At the r2SCAN+rVV10+SOC level, rhombohedral TiSnSi<sub>8</sub>C<sub>10</sub> (R3m, no. 160) (remark: doubtful: the cell and its end members may not have kept one structure) shows a formation energy referenced to the R3m phases of SnSi<sub>4</sub>C<sub>5</sub> and TiSi<sub>4</sub>C<sub>5</sub> of 3.844 meV/atom.